Computed values

A neutral In-on-Al antisite in In2AlP2Sb in Imm2 (30-atom cell) was studied in r²SCAN, where its mean outward NN displacement Δr around the defect equals 0.147 Å and its maximum atomic displacement in the host lattice equals 0.156 Å. A neutral Pd vacancy (site 1 of 2) in dhcp Pd in P63/mmc (under +1% of biaxial strain in the (0001) plane, 36-atom cell) was studied in GGA-PBE, where its mean outward NN displacement Δr around the defect equals -0.042 Å and its maximum atomic displacement in the host lattice equals 0.044 Å. Within r²SCAN, a neutral Sb vacancy in Al3PSb2 in Cm (30-atom cell) is found to have a mean outward NN displacement Δr around the defect of -0.232 Å and a maximum atomic displacement in the host lattice of 0.677 Å. A neutral Se vacancy in MnSe in P-3m1 (36-atom cell) was studied in GGA-PBEsol, where its mean outward NN displacement Δr around the defect equals -0.363 Å and its maximum atomic displacement in the host lattice equals 1.315 Å. Within GGA-PBEsol, a neutral P vacancy defect (Vac<sub>P</sub>) in In<sub>3</sub>NPSb in P3m1 (24-atom simulation cell) is found to have a mean outward NN displacement Δr around the defect of -0.379 Å and a maximum atomic displacement in the host lattice of 0.438 Å. A neutral Y vacancy defect (Vac<sub>Y</sub>) in Rh<sub>2</sub>Y in Fd-3m (24-atom simulation cell) was studied in GGA-PBEsol, where its mean outward NN displacement Δr around the defect equals -0.059 Å and its maximum atomic displacement in the host lattice equals 0.420 Å. A neutral As vacancy defect (Vac<sub>As</sub>) in ordered AlP<sub>0.5</sub>As<sub>0.25</sub>Sb<sub>0.25</sub> in P-42m (32-atom simulation cell) was studied in GGA-PBE, where its mean outward NN displacement Δr around the defect equals -0.259 Å and its maximum atomic displacement in the host lattice equals 0.512 Å. Within GGA-PBEsol, a neutral Pd vacancy in L12 ScPd3 in Pm-3m (32-atom cell) is found to have a mean outward NN displacement Δr around the defect of -0.033 Å and a maximum atomic displacement in the host lattice of 0.048 Å. A neutral As-on-In antisite in Pt5InAs in P4/mmm (28-atom cell) was studied in GGA-PBE, where its mean outward NN displacement Δr around the defect equals -0.016 Å and its maximum atomic displacement in the host lattice equals 0.026 Å. A neutral Sn vacancy in SnGe2N4 in P21/m (28-atom cell) was studied in r²SCAN, where its mean outward NN displacement Δr around the defect equals 0.016 Å and its maximum atomic displacement in the host lattice equals 0.416 Å. A neutral In-on-Ga antisite defect (In<sub>Ga</sub>) (next to 4 P) in Ga<sub>4</sub>In<sub>2</sub>P<sub>3</sub>Sb<sub>3</sub> in Pmm2 (24-atom simulation cell) was studied in r²SCAN, where its mean outward NN displacement Δr around the defect equals 0.122 Å and its maximum atomic displacement in the host lattice equals 0.133 Å. Within GGA-PBE, a neutral Ta vacancy defect (Va<sub>Ta</sub>) in OsVTa<sub>2</sub> in Fm-3m (32-atom simulation cell) is found to have a mean outward NN displacement Δr around the defect of -0.033 Å and a maximum atomic displacement in the host lattice of 0.106 Å. A neutral Be vacancy (site 3 of 5) in Be5CdO6 in Cm (36-atom cell) was studied in LDA, where its mean outward NN displacement Δr around the defect equals 0.317 Å and its maximum atomic displacement in the host lattice equals 0.637 Å. A neutral Cd-on-Mg antisite defect (Cd<sub>Mg</sub>) (site 3 of 4) in ordered Mg<sub>0.8</sub>Cd<sub>0.2</sub>Se in Cm (30-atom simulation cell) was studied in r²SCAN, where its mean outward NN displacement Δr around the defect equals 0.077 Å and its maximum atomic displacement in the host lattice equals 0.085 Å. A neutral S vacancy (site 6 of 6) in WMoS3Te in P3m1 (48-atom cell) was studied in PBE+D3(BJ), where its mean outward NN displacement Δr around the defect equals -0.017 Å and its maximum atomic displacement in the host lattice equals 0.054 Å. A neutral Mg vacancy defect (Vac<sub>Mg</sub>) (site 3 of 7) in InMg<sub>10</sub>As in Amm2 (36-atom simulation cell) was studied in GGA-PBEsol, where its mean outward NN displacement Δr around the defect equals -0.050 Å and its maximum atomic displacement in the host lattice equals 0.191 Å. A neutral Ag vacancy defect (Vac<sub>Ag</sub>) in alpha′-InAg<sub>3</sub> in Pm-3m (32-atom simulation cell) was studied in GGA-PBE, where its mean outward NN displacement Δr around the defect equals -0.043 Å and its maximum atomic displacement in the host lattice equals 0.104 Å. Within GGA-PBEsol, a neutral Cl vacancy in matlockite-type BaFCl in P4/nmm (24-atom cell) is found to have a mean outward NN displacement Δr around the defect of -0.007 Å and a maximum atomic displacement in the host lattice of 0.026 Å. Within GGA-PBE, a neutral Ni vacancy defect (Vac<sub>Ni</sub>) (8-fold site) in CaCu5-type Ni<sub>5</sub>Y (36-atom simulation cell) is found to have a mean outward NN displacement Δr around the defect of -0.031 Å and a maximum atomic displacement in the host lattice of 0.050 Å. A neutral Pt vacancy defect (Vac<sub>Pt</sub>) (site 3 of 3) in ordered PtGe<sub>0.25</sub>Si<sub>0.75</sub> in Pmn2<sub>1</sub> (32-atom simulation cell) was studied in GGA-PBEsol, where its mean outward NN displacement Δr around the defect equals -0.105 Å and its maximum atomic displacement in the host lattice equals 0.225 Å. A neutral Se-on-Te antisite defect (Se<sub>Te</sub>) in ordered MoS<sub>0.5</sub>SeTe<sub>0.5</sub> in P3m1 (24-atom simulation cell) was studied in PBE+D3(BJ), where its mean outward NN displacement Δr around the defect equals -0.030 Å and its maximum atomic displacement in the host lattice equals 0.031 Å. Within GGA-PBEsol, a neutral In-on-Sc antisite defect (In<sub>Sc</sub>) (site 2 of 2) in ordered Sc<sub>0.8</sub>In<sub>0.2</sub>N in R-3m (30-atom simulation cell) is found to have a mean outward NN displacement Δr around the defect of 0.072 Å and a maximum atomic displacement in the host lattice of 0.073 Å. Within GGA-PBEsol, a neutral Hf vacancy defect (Vac<sub>Hf</sub>) in ordered Hf<sub>0.5</sub>Zr<sub>0.5</sub>NF in P-4m2 (24-atom simulation cell) is found to have a mean outward NN displacement Δr around the defect of 0.135 Å and a maximum atomic displacement in the host lattice of 0.557 Å. A neutral N vacancy in AlIn3N4 in P-43m (32-atom cell) was studied in GGA-PBEsol, where its mean outward NN displacement Δr around the defect equals 0.001 Å and its maximum atomic displacement in the host lattice equals 0.320 Å.